formula, space group, case, method, remark, result
tetragonal MgTaIr2, P4/mmm, -, DFT-LDA, -, average DOS within approximately ±0.2 eV of the Fermi level 0.574 states/eV per atom; mean carrier speed at the Fermi energy 5.871 10⁵ m/s
trigonal Cu3In2, P-3m1, -, r2SCAN+SOC, -, average DOS within approximately ±0.2 eV of the Fermi level 0.231 states/eV per atom
cubic CrFeCoSi, F-43m, -, GGA-PBEsol, -, average DOS within approximately ±0.2 eV of the Fermi level 1.061 states/eV per atom; mean carrier speed at the Fermi energy 1.585 10⁵ m/s; spin polarisation in the vicinity of the Fermi level 6.52 %; largest local magnetic moment (spin contribution) 2.172 Bohr magnetons
Ti3Pt, Pm-3n, at 3 GPa, HSE06 hybrid DFT, -, average DOS within approximately ±0.2 eV of the Fermi level 0.877 states/eV per atom
tetragonal Co2HfSi2, I4/mmm, "ε_biax = +2% in the (110) plane, all other strains zero", LAK, -, average DOS within approximately ±0.2 eV of the Fermi level 0.403 states/eV per atom
hexagonal PtZnAg2, P-6m2, -, DFT-LDA, -, average DOS within approximately ±0.2 eV of the Fermi level 0.346 states/eV per atom; mean carrier speed at the Fermi energy 8.603 10⁵ m/s
RuCo5, Cmmm, -, OFR2, -, average DOS within approximately ±0.2 eV of the Fermi level 1.158 states/eV per atom; spin polarisation in the vicinity of the Fermi level -37.97 %; largest local magnetic moment (spin contribution) 1.774 Bohr magnetons
tetragonal TiV2Cr, P4/mmm, -, GGA-PBEsol, -, average DOS within approximately ±0.2 eV of the Fermi level 1.580 states/eV per atom; mean carrier speed at the Fermi energy 2.902 10⁵ m/s
orthorhombic Mg2La3Zn, Cmmm, -, GGA-PBEsol, "doubtful: the average over energy may be far from the value at the Fermi level itself, and can even change the other way", average DOS within approximately ±0.2 eV of the Fermi level 1.038 states/eV per atom
tetragonal Ni5SbTe2, I4/mmm, under an applied pressure of 4 GPa, rVV10, -, average DOS within approximately ±0.2 eV of the Fermi level 0.766 states/eV per atom
rhombohedral ordered Si0.5Sn0.5, R-3m, -, HSE06 hybrid DFT, -, average DOS within approximately ±0.2 eV of the Fermi level 0.136 states/eV per atom
Zr2NbAu, P4/mmm, -, r2SCAN meta-GGA, -, average DOS within approximately ±0.2 eV of the Fermi level 0.973 states/eV per atom; mean carrier speed at the Fermi energy 3.927 10⁵ m/s; polarization-averaged intraband plasma energy 5.159 eV; unscreened plasma energy in the basal plane 5.375 eV; unscreened plasma frequency along c 4.695 eV; ⟨ρλ⟩ (orientational average) 8.816 10⁻¹⁶ Ω m²